Simulation summary

HSE06 ΔSCF on r2SCAN+rVV10 geometries gives a surface Hf atom (bonded to 6 O, and to N of the adsorbate; 1.5 Å below the adsorbate-free surface's top heavy atom; one of 2 alike) beside the adsorbed product of the step O-H* + W(NtBu)2(NMe2)2 → O-W(NtBu)2(NMe2)* + HNMe2 on monoclinic HfO₂(1̄11) hydroxylated to 2.3 bridged and 2.3 terminal OH groups/nm² (coverage 0.76 × 10¹⁴ cm⁻²) (remark: its lab check passed, but had no case like this; the product may have lower forms; less sure for a transition metal in a compound) a ΔBE(Hf 4f7/2) vs. the substrate peak of 0.02 eV.